* tetragonal NaReO$_{3}$ (P4/mbm): DFT-HSE06 (remark: the magnetic order is undecided) highest magnetic moment on any atom 0.50 μ_B, magnetization 0.03 T
* orthorhombic CuCoF$_{3}$ (Pmma): r²SCAN+U magnetic moment per atom 0.00 Bohr magnetons per atom
* triclinic La$_{2}$SiO$_{4}$ (P$\bar{1}$): DFT-r2SCAN computed energy band gap 0.49 eV
* rhombohedral ordered FeGe$_{0.25}$Si$_{0.75}$ (R3): DFT-r2SCAN rigidity modulus 120 GPa, modulus of elasticity in tension 294 GPa
* cubic FeCoP (F$\bar{4}$3m): DFT-r2SCAN magnetic moment per atom 0.00 Bohr magnetons per atom
* Ru2InSb5 (Cc): r²SCAN+rVV10 volumetric mass density 8.30 g/cm^3, decomposition energy ΔE$_{d}$ (compound minus competing phases) 112 meV per atom, E$_{coh}$ per atom 3.91 eV/atom
* triclinic Sb$_{5}$B$_{24}$O$_{2}$N$_{22}$Br$_{6}$F (P1): DFT-HSE06 computed minimum direct band gap 1.19 eV
* monoclinic Lu$_{2}$TaMnC$_{3}$(31$\bar{1}$) surface (Cm): DFT-r2SCAN surface energy per unit area 1.51 J/m²